{"compound": "rhombohedral Cd2SeTe", "space_group": "R3m, no. 160", "method": "HSE06", "calculated Eg (direct) [eV]": 1.03}